First-principles data

compound; space group; method; bulk modulus [GPa]
As3Ga3In2S3; Pmm2, orthorhombic; r2SCAN+rVV10; 46
Al2O11Te4; P21/c, monoclinic; r2SCAN+D4; 65
CaNi5Sb3; Cmcm, orthorhombic; DFT (r2SCAN); 110
C2Hf3Zn; P63/mmc, hexagonal; DFT (r2SCAN); 154